Calculated properties

Formula	Symmetry	Functional	Result	measured
Ni2F5	C2/c	r²SCAN+U	bulk modulus 84 GPa	-
LiCaAg2SnBi	P-4m2	r²SCAN	energy of formation -0.32 eV per atom	-
TaSnS2	P6_3/mmc	r²SCAN+rVV10, from the optical spectrum	plasma energy of the free electrons 4.34 eV	-
GeO2	Pa-3	HSE06	theoretical band gap 3.06 eV	GeO2 (rutile, P42/mnm): optical gap 5.35 eV (direct-allowed transition)